First-principles data

We ran PBEsol on Fe2Pt2Ni3 in I4/mmm and found that its transverse speed of sound in a polycrystal is 2.465 km/s and its elastic Debye temperature is 358.4 K.
We ran SevenNet-l3i5 (machine-learned potential) on tetragonal Cu4Sr4Sb3As in I4mm and found that its transverse speed of sound in a polycrystal is 1.695 km/s and its elastic Debye temperature is 191.2 K.
We ran r2SCAN on V6CrOs4Ru in Imm2 and found that its transverse speed of sound in a polycrystal is 3.263 km/s and its elastic Debye temperature is 458.4 K.
We ran PET-MAD-S 1.6+D3(BJ) (machine-learned potential) on Li2Ga2SeS3 in C2 and found that its transverse speed of sound in a polycrystal is 2.604 km/s and its elastic Debye temperature is 316.8 K.
When monoclinic Al4ScY3O12 in Pm is calculated with SevenNet-0 (machine-learned potential), the transverse speed of sound in a polycrystal is 4.500 km/s and the elastic Debye temperature is 686.7 K.
We ran PET-OMat-S (machine-learned potential) on orthorhombic Pd4NiIr4 in Imm2 and found that its transverse speed of sound in a polycrystal is 2.493 km/s and its elastic Debye temperature is 341.5 K.
We ran PBEsol on triclinic Zn2CuP2O8 in P-1 and found that its transverse speed of sound in a polycrystal is 3.098 km/s and its elastic Debye temperature is 461.8 K.
We ran PET-MAD-S 1.6 (machine-learned potential) on orthorhombic Al4Pd2Ca2SiGe in Amm2 and found that its transverse speed of sound in a polycrystal is 3.134 km/s and its elastic Debye temperature is 390.6 K.
When Fe2Ni3Pt4 in Fmm2 is calculated with EAM (force field), the transverse speed of sound in a polycrystal is 1.832 km/s and the elastic Debye temperature is 265.7 K.
When MoW3Cr2Pd2N2 in Fmmm is calculated with MACE-MPA-0 (machine-learned potential), the transverse speed of sound in a polycrystal is 2.817 km/s and the elastic Debye temperature is 399.4 K.
When orthorhombic In2AlFe3Co6 in Immm is calculated with MACE-MPA-0 (machine-learned potential), the transverse speed of sound in a polycrystal is 3.004 km/s and the elastic Debye temperature is 428.3 K.
We ran PET-OMat-S (machine-learned potential) on Ir4Ni2Pd3 in Immm and found that its transverse speed of sound in a polycrystal is 2.495 km/s and its elastic Debye temperature is 345.0 K.